Simulation summary

| Crystal | System | Functional | Remark | Result |
|---|---|---|---|---|
| gas-phase dissociation SiH2(NMe2)2⁺ → SiH(NMe2)2⁺ + H | - | ωB97M-V//ωB97X-D3(BJ) | not checked against measurements | dissociation energy at 0 K 1.59 eV |
| a-InZnO (In:Zn = 1:1) | O atom (bonded to 1 In and 3 Zn; 3.23 Å from the defect) at an O vacancy holding one H (charge -1; as H on metal; the missing O was bonded to 3 In and 1 Zn; nearest metals In at 1.7 Å, In at 2.3 Å, In at 2.5 Å, In at 2.5 Å and Zn at 3.5 Å) | DFT-r2SCAN | not checked against measurements; a learned potential made the glass; it may ionize in a larger cell; metals trap two of the electrons, and in HSE06 such forms are almost never as stable as charge +1; without the cell's charged background, about 0.2 eV higher per unit of positive charge; with the core hole its sign may differ | initial-state O 1s binding-energy shift (relative to its element's mean in the defect-free film) -0.23 eV; initial-state O 1s binding-energy shift (relative to the same atom without the defect) 0.10 eV |